| Formula | Space group | Case | Theory | Remark | Result |
|---|---|---|---|---|---|
| S1 Se2 Te1 Zn4 | R3m, #160 | - | AK13 | - | orientationally averaged effective hole mass (harmonic average) 0.401 m0 |
| H4 Mg1 Na2 | I4/mmm, #139 | - | PBEsol | doubtful | orientationally averaged effective hole mass (harmonic average) 0.964 m0; second-order elastic constant C11 61.77 GPa; Hill-averaged Poisson ratio 0.201; transverse acoustic velocity vT in polycrystalline form 4.045 km s⁻¹; elastic Debye temperature θD 576.4 K |
| Br6 Ni2 Zn1 | P-31m, #162 | - | SCAN | doubtful | orientationally averaged effective hole mass (harmonic average) 0.885 m0 |
| Cu2GaVS4 | I-4 | - | HSE06 | - | orientationally averaged effective hole mass (harmonic average) 1.084 m0; max. atomic spin moment ms 1.912 Bohr magnetons |
| Cd3 Pb3 S2 Se4 | P-3m1, #164 | - | PBEsol | doubtful: the gap is so narrow that the bands may be inverted | orientationally averaged effective hole mass (harmonic average) 0.235 m0 |
| C2 N4 O4 S3 | C2/c, #15 | biaxially strained by -3% in the (001) plane, cell otherwise fixed | LDA | - | orientationally averaged effective hole mass (harmonic average) 4.732 m0 |
| F6 In2 Mn1 Zn1 | Fm-3m, #225 | - | r2SCAN | doubtful | orientationally averaged effective hole mass (harmonic average) 2.003 m0 |
| BeZn3TeS3 | Ima2 | - | LDA+U | - | orientationally averaged effective hole mass (harmonic average) 0.323 m0; relative energy E_rel (reference: R3m ordering) 8.670 meV atom⁻¹ |
| corundum-type In2O3 | R-3c | - | BLYP | - | orientationally averaged effective hole mass (harmonic average) 1.657 m0 |
| C10H4F3NO2S | P21/c, #14 | pressure: 6 GPa | rVV10 | doubtful | orientationally averaged effective hole mass (harmonic average) 4.388 m0 |
| Br1 Cl1 H4 Hg2 N2 | Pmm2, #25 | biaxially strained by +2.4% in the (001) plane, cell otherwise fixed | r2SCAN | - | orientationally averaged effective hole mass (harmonic average) 0.928 m0; E_strain 3.558 meV atom⁻¹; mean in-plane normal stress in the tension-positive convention 1.670 GPa |
| Ir1 Li1 Sn1 Ti1 | F-43m, #216 | in the unit cell of LiHfIrSn | mTASK | doubtful | orientationally averaged effective hole mass (harmonic average) 0.714 m0 |
| P4 Sn3 | P-43m, #215 | +1.6% biaxial strain parallel to (111) | r2SCAN | - | orientationally averaged effective hole mass (harmonic average) 0.346 m0; 50th-percentile optical transition energy 3.775 eV; E_strain 4.409 meV atom⁻¹; mean in-plane normal stress in the tension-positive convention 1.727 GPa |
| Al6 Mo1 O12 | R-3, #148 | - | PBEsol | doubtful | orientationally averaged effective hole mass (harmonic average) 0.989 m0 |
| In1 P1 Rb1 | C2/m, #12 | - | r2SCAN | - | orientationally averaged effective hole mass (harmonic average) 0.505 m0; shear modulus (VRH average) 19.80 GPa; Young's modulus (Voigt–Reuss–Hill average) 48.45 GPa; Hill-averaged Poisson ratio 0.224; longitudinal sound velocity vl (polycrystalline) 3.559 km s⁻¹ |
| AgHf2N3 | P-3m1 | - | LDA | - | orientationally averaged effective hole mass (harmonic average) 0.895 m0 |
| O6 Sb1 Y1 Zn2 | R3, #146 | - | r2SCAN | doubtful | orientationally averaged effective hole mass (harmonic average) 4.085 m0 |
| C6H6BrN | P21/m | at 6 GPa | PBEsol+D3 | doubtful | orientationally averaged effective hole mass (harmonic average) 2.518 m0 |
| calcium zirconium selenide | Pnma, #62 | in the unit cell of SrZrSe3 | GLLB-SC | - | orientationally averaged effective hole mass (harmonic average) 0.621 m0 |
| As3 Ge2 P1 Zn2 | C2, #5 | - | PBEsol | - | orientationally averaged effective hole mass (harmonic average) 0.078 m0 |
| Ca2 Cu4 Ge1 S8 Si1 | Amm2, #38 | - | MS1 | - | orientationally averaged effective hole mass (harmonic average) 0.895 m0 |
| yttrium niobate | I41/amd, #141 | - | r2SCAN | - | orientationally averaged effective hole mass (harmonic average) 1.539 m0; shear modulus (VRH average) 44.89 GPa; Young's modulus (Voigt–Reuss–Hill average) 121.4 GPa; second-order elastic constant C11 242.0 GPa; second-order elastic constant C12 69.38 GPa |
| Se8 Sn3 Ti1 | P-3m1, #164 | - | r2SCAN+rVV10 | doubtful: the gap is so narrow that the bands may be inverted | orientationally averaged effective hole mass (harmonic average) 0.702 m0 |
| O1 Sr2 Te1 | P4/nmm, #129 | - | PBEsol | - | orientationally averaged effective hole mass (harmonic average) 0.604 m0; shear modulus (VRH average) 18.29 GPa; Young's modulus (Voigt–Reuss–Hill average) 48.63 GPa; second-order elastic constant C11 72.45 GPa; second-order elastic constant C12 65.34 GPa |